Ti2NbN3 (space group C2/m, monoclinic), biaxially strained by -3% in the (001) plane, cell otherwise fixed; DFT (PBE); density of states N(E) averaged over approximately EF ± 0.4 eV 0.404 states/eV per atom
InAl3N4 (space group Cm, monoclinic); r2SCAN meta-GGA; average distance from the In site to its 4 nearest neighbors 2.099 Å